* Mo₂Pd₆Ag (P6̄m2): r2SCAN meta-GGA 450 nm reflectance 61 %, 550 nm reflectance 61 %, 633 nm reflectance 62 %, 650 nm reflectance 63 %
* antiperovskite Sc3InB (Pm-3m): r2SCAN meta-GGA 450 nm reflectance 40 %, 550 nm reflectance 49 %, 633 nm reflectance 39 %, 650 nm reflectance 39 %
* BaSnAsO (P6₃mc): r2SCAN+rVV10 450 nm reflectance 28 %, 550 nm reflectance 33 %, 633 nm reflectance 30 %, 650 nm reflectance 29 %
* PdCu9Au2 (P4/mmm): r2SCAN meta-GGA 450 nm reflectance 56 %, 550 nm reflectance 65 %, 633 nm reflectance 71 %, 650 nm reflectance 72 %
* TaNb₁₄Ga (P4/mmm): r2SCAN meta-GGA 450 nm reflectance 53 %, 550 nm reflectance 58 %, 633 nm reflectance 67 %, 650 nm reflectance 67 %
* Tm₂OsB₆ (Pbam): r2SCAN meta-GGA 450 nm reflectance 44 %, 550 nm reflectance 45 %, 633 nm reflectance 44 %, 650 nm reflectance 43 %
* Sc₂Ni₂Rh₄C (I4/mmm): r2SCAN meta-GGA 450 nm reflectance 52 %, 550 nm reflectance 56 %, 633 nm reflectance 57 %, 650 nm reflectance 57 %
* LaHfPd₂ (R3̄m): r2SCAN meta-GGA 450 nm reflectance 43 %, 550 nm reflectance 51 %, 633 nm reflectance 58 %, 650 nm reflectance 58 %
* Nb9Ni4Si (I4/mcm): r2SCAN meta-GGA 450 nm reflectance 61 %, 550 nm reflectance 62 %, 633 nm reflectance 64 %, 650 nm reflectance 64 %
* SrAuZnGe2 (I-4m2): r2SCAN meta-GGA 450 nm reflectance 54 %, 550 nm reflectance 46 %, 633 nm reflectance 44 %, 650 nm reflectance 44 %
* CaAu4Sb (F-43m): r2SCAN meta-GGA 450 nm reflectance 55 %, 550 nm reflectance 51 %, 633 nm reflectance 52 %, 650 nm reflectance 52 %
* CrRh8 (I4/mmm): r2SCAN meta-GGA 450 nm reflectance 74 %, 550 nm reflectance 75 %, 633 nm reflectance 79 %, 650 nm reflectance 79 %
* TiNb₂Ir₉ (P4/mmm): r2SCAN meta-GGA 450 nm reflectance 64 %, 550 nm reflectance 62 %, 633 nm reflectance 61 %, 650 nm reflectance 60 %
* Nb₁₁W (Immm): r2SCAN meta-GGA 450 nm reflectance 57 %, 550 nm reflectance 55 %, 633 nm reflectance 57 %, 650 nm reflectance 58 %
* RuSe₂ (ruthenium diselenide) (C2/m): r2SCAN+rVV10 450 nm reflectance 47 %, 550 nm reflectance 47 %, 633 nm reflectance 45 %, 650 nm reflectance 44 %
* YFe₂Al₂C (P4/mmm): r2SCAN meta-GGA 450 nm reflectance 40 %, 550 nm reflectance 42 %, 633 nm reflectance 47 %, 650 nm reflectance 48 %
* Ca₃IrSi₃ (Cmcm): r2SCAN meta-GGA 450 nm reflectance 43 %, 550 nm reflectance 46 %, 633 nm reflectance 44 %, 650 nm reflectance 45 %
* LiZn₁₃ (Fm3̄c): r2SCAN meta-GGA 450 nm reflectance 72 %, 550 nm reflectance 70 %, 633 nm reflectance 72 %, 650 nm reflectance 73 %
* La3Ni7Zn2 (R-3m): r2SCAN meta-GGA 450 nm reflectance 54 %, 550 nm reflectance 54 %, 633 nm reflectance 59 %, 650 nm reflectance 60 %
* SrAl₂Ge₂ (P3̄m1): r2SCAN meta-GGA 450 nm reflectance 50 %, 550 nm reflectance 44 %, 633 nm reflectance 43 %, 650 nm reflectance 43 %
* ZrPd₂Pt₈ (C2/m): r2SCAN meta-GGA 450 nm reflectance 61 %, 550 nm reflectance 69 %, 633 nm reflectance 72 %, 650 nm reflectance 72 %
* ErAuSn (P6₃mc): r2SCAN meta-GGA 450 nm reflectance 55 %, 550 nm reflectance 56 %, 633 nm reflectance 55 %, 650 nm reflectance 54 %
* Tm5S7 (C2/m): r2SCAN meta-GGA 450 nm reflectance 19 %, 550 nm reflectance 14 %, 633 nm reflectance 14 %, 650 nm reflectance 14 %
* Sr₂CaPt₂ (P4/mbm): r2SCAN meta-GGA 450 nm reflectance 42 %, 550 nm reflectance 45 %, 633 nm reflectance 45 %, 650 nm reflectance 46 %